DFT results

regular Si–Si bond near the relaxed Si<sub>0.5</sub>Ge<sub>0.5</sub>(001)/SiO<sub>2</sub> interface, 0.7 Å into the Si0.5Ge0.5 from interface 2, total charge +1, reaction: Si-H-Si → Si-Si + H on a nearby anion
functional: HSE06
remark: one path at one site in one model; not checked against measurements
forward reaction barrier: 1.83 eV

normal Si-O bond in the near-interface region of the HfO<sub>2</sub>/Si(001) stack, 0.4 Å into the Si from interface 1, the upper (001) face of Si against HfO2, total charge 0, reaction: Si-O + H2 → Si-H + H-O
functional: r²SCAN+rVV10
remark: one path at one site in one model; not checked against measurements
forward reaction barrier: 2.13 eV
activation energy for the reverse reaction, E<sub>a</sub>,r: 0.10 eV
energy of the final state relative to the initial state: 2.02 eV

SiO<sub>2</sub> on Si(001), Si dangling bond (backed by three Si, a centre of the Pb family) near the interface, 0.9 Å into the Si from interface 1, total charge 0, reaction: Si• + H2 → Si-H + H
functional: r²SCAN+rVV10
remark: one path at one site in one model; the released atom ends up bonded, not free; the same calculation in HSE06 missed its lab check
forward reaction barrier: 0.49 eV